{"formula": "surface reaction PH2* → PH* + H* on the Si-terminated PtSi(011) surface (axes b < a < c)", "xc": "rev-vdW-DF2", "remark": "the barrier may be too low, as DFT didn't follow the whole path", "d(P–H) at the transition state for the bond being cleaved [Å]": 2.15, "absolute value of the transition-state imaginary frequency, frozen slab [1/cm]": 260, "Q_ads^TS (Bader, net) [e]": -0.37, "ZPE correction to Ea,fwd [eV]": -0.06}
{"formula": "PH3* → PH2* + H* on the Al-terminated RuAl(100) surface", "xc": "rev-vdW-DF2", "remark": "further bonds break past the saddle", "d(P–H) at the transition state for the bond being cleaved [Å]": 3.55, "absolute value of the transition-state imaginary frequency, frozen slab [1/cm]": 133, "Q_ads^TS (Bader, net) [e]": -1.79, "ZPE correction to Ea,fwd [eV]": -0.10}
{"formula": "the reaction PH* → H* + P* on Rh(211)", "xc": "rev-vdW-DF2", "d(P–H) at the transition state for the bond being cleaved [Å]": 1.53, "absolute value of the transition-state imaginary frequency, frozen slab [1/cm]": 441, "Q_ads^TS (Bader, net) [e]": 0.05, "ZPE correction to Ea,fwd [eV]": -0.07}
{"formula": "PH3* -> PH2* + H* on δ-Ni2Si(100) with Ni termination, in the b < a < c setting", "xc": "rev-vdW-DF2", "d(P–H) at the transition state for the bond being cleaved [Å]": 2.25, "absolute value of the transition-state imaginary frequency, frozen slab [1/cm]": 262, "Q_ads^TS (Bader, net) [e]": -0.05, "ZPE correction to Ea,fwd [eV]": -0.09}
{"formula": "PH2* dissociation to PH* + H* on the CoSi(100) surface exposing both Co and Si", "xc": "rev-vdW-DF2", "d(P–H) at the transition state for the bond being cleaved [Å]": 1.84, "absolute value of the transition-state imaginary frequency, frozen slab [1/cm]": 319, "Q_ads^TS (Bader, net) [e]": -0.49, "ZPE correction to Ea,fwd [eV]": -0.09}
{"formula": "PH3* dissociation to PH2* + H* on the RhAl(110) surface exposing both Al and Rh", "xc": "rev-vdW-DF2", "remark": "the saddle is mainly another motion than the bond's breaking", "d(P–H) at the transition state for the bond being cleaved [Å]": 1.46, "absolute value of the transition-state imaginary frequency, frozen slab [1/cm]": 98, "Q_ads^TS (Bader, net) [e]": 0.10, "ZPE correction to Ea,fwd [eV]": -0.04}